Task: estimate the LDA result for thallium antimony telluride (TlSbTe₂) in R3m, no. 160.
Answer: E_f -0.18 eV/atom

Q: What does rMS-RPBEl give for Li2LaBiTe4 in P2/m?
A: The E_f is -0.96 eV/atom.

Q: What does PBEsol give for BaPd₂Si in R3̄m, no. 166?
A: The E_f is -0.70 eV/atom.

Task: estimate the r2SCAN result for YZn₃InO₆ in R3m, no. 160.
Answer: E_f -2.00 eV/atom

Task: estimate the HSE06 result for BaLaSn₂Ge₂ in P3̄m1, no. 164 (remark: doubtful: it includes the strain energy of another functional's geometry).
Answer: E_f -0.61 eV/atom

Task: estimate the PBEsol result for CsKSbH in P3m1, no. 156.
Answer: E_f -0.30 eV/atom

Task: estimate the PET-MAD-S 1.6 (machine-learned potential) result for HfTi₂C₃ in P3̄m1, no. 164.
Answer: E_f -0.78 eV/atom

Task: estimate the r2SCAN result for NbIrSi in F-43m.
Answer: E_f -0.84 eV/atom